- Zr$_2$Mn$_3$Ni (space group R$\bar{3}$m, #166): r2SCAN average volume per atom 16.0 Å^3/atom
- Ga2Si2O7 (space group C2/c): r2SCAN average volume per atom 11.1 Å^3/atom
- V$_2$Ru$_3$Si (space group Cmmm, #65): r2SCAN average volume per atom 13.0 Å^3/atom
- Dy$_2$Ti$_2$O$_7$ (space group Fd$\bar{3}$m, #227): r2SCAN average volume per atom 11.7 Å^3/atom